Within HSE06 hybrid DFT, monoclinic aluminum tantalate (C2/m, monoclinic) is found to have a calculated least direct gap of 6.08 eV.